First-principles data

* A15 Mo₃Ge (No. 223), Re_{Ge}, site fraction 1/8: PET-MAD-S 1.6 (machine-learned potential) substitution energy E_sub 0.81 eV
* Rh₈Pt, thin (110)-oriented layer, approx. thickness: 11 Å, orientation: {100} (parent cubic basis): optB88-vdW N(E) within ~0.2 eV of EF 1.464 states/eV per atom
* La₂YMn₄Sn₄ (No. 71): HSEsol (remark: not the ground state) N(E) within ~0.4 eV of EF 0.532 states/eV per atom, near-EF spin polarization -61.17 %, highest spin moment of any atom 4.354 μ_B
* RuNi₂Al₃ (No. 123): rMS-RPBEl (remark: doubtful: it includes the strain energy of another functional's geometry) E_form -0.71 eV per atom
* RaBr₄ (No. 2): PBEsol volume 34.0 Å³ per atom
* PbGe₂Br₆ (No. 166), Geᵢ⁰, relative to the pure elements, supercell of 36 atoms: LDA (remark: doubtful: it includes the strain energy of another functional's geometry) formation energy E_f 1.99 eV
* Ti₃In₃Al₂, thin (101̄0)-oriented layer, ~13 Å thick, indexed on the ordered crystal's axes, outermost Al replaced by Sn: HSE06 N(E) within ~0.2 eV of EF 0.419 states/eV per atom
* Hf4Ru5Zn (P4/mmm), neutral Ru-on-Zn antisite, 40-atom cell, from the pure elements: PBEsol (remark: doubtful) formation energy E_f 1.33 eV
* Ba₂Ag₂Cu₂Se₃S (No. 8): LDA (remark: doubtful: the cell and its end members may not have kept one structure) formation energy referenced to the Cmme phases of BaAgCuSe₂ and BaAgCuS₂ -2.849 meV atom⁻¹
* Fe₃B₄ (No. 71): PBEsol E_form -0.33 eV per atom
* HfZr12Zn3 (P4/mmm), neutral C interstitial, 32-atom cell: r2SCAN+D3(BJ)-ATM N(E) within ~0.4 eV of EF 0.918 states/eV per atom
* (110) NaCl-type PuBi surface, thickness t = 6.7 Å: PBEsol+SOC (remark: not the ground state) surface energy 1.04 J m⁻²
* Zr₄Bi₂Sb (No. 122), P_{Sb}, site fraction 1/4: r²SCAN substitution energy E_sub -0.96 eV
* Hf3SnN2 (P63/mmc), neutral Hf vacancy (3-fold site), 36-atom cell: HSE12s N(E) within ~0.4 eV of EF 0.297 states/eV per atom
* Co₃RhPt₂Al₈ (No. 8): PBEsol E_form -0.71 eV per atom
* Gd₄MnFe₃Si₄ (No. 121): PBEsol+DMFT highest long-lived on-site d-electron moment in the paramagnetic (PM) phase 1.257 μ_B, max. d-shell μ_inst 2.252 μ_B, quasiparticle mass enhancement 1.570